r²SCAN+DMFT at 600 K with a fixed double counting, paramagnetic gives Ti4CrGe3 [I4/mcm] a DMFT gap in the paramagnetic phase of 0.0 eV, a m*/m_band (DMFT) of 1.28 and a DMFT instantaneous local magnetic moment of 2.065 Bohr magnetons.
DD-r²SCANH predicts that Ti2Na6O7 [P2/c, #13] has a minimum direct energy gap less the fundamental gap with the dielectric-dependent hybrid DD-r²SCANH of 0.11 eV.
r²SCAN predicts that Pd5La [P6/mmm, #191] has an E_f of -0.6 eV atom⁻¹.
r²SCAN predicts that ReCr2 [Fd-3m, #227] has a bulk modulus of 320 GPa.
r²SCAN gives a (10-11) slab of ε-ditungsten carbide a surface energy γ of 2.9 J m-2.
r²SCAN predicts that Ta2La3N6 [I4/mmm, #139] has a D_calc of 8.57 g cm⁻³, a decomposition energy (negative if stable) of -150 meV per atom, a cohesive energy of the solid of 6.77 eV atom⁻¹ and an electronic DOS g(E_F) of 0.16 per eV per atom.
r²SCAN gives pyrochlore Ir2In2O7 a shear modulus of 89 GPa and a Young's modulus E of 235 GPa.
r²SCAN gives a (10-11) slab of Ga3Nb2Hf3 [P63/mcm, #193] an E_vac − E_F of 3.7 eV.
r²SCAN gives ordered Mg0.5Hg0.5O [R-3m, #166] a bulk modulus of 107 GPa.
r²SCAN predicts that double perovskite UCaSr2O6 has a D_calc of 5.98 g cm⁻³, a decomposition energy (negative if stable) of -18 meV per atom and a cohesive energy of the solid of 6.21 eV atom⁻¹.
r²SCAN+rVV10 gives KBaI3 [R3c] an E_f of -1.9 eV atom⁻¹.
r²SCAN+rVV10 predicts that Cu2RbBr3 [Cmcm, #63] has an E_f of -0.9 eV atom⁻¹.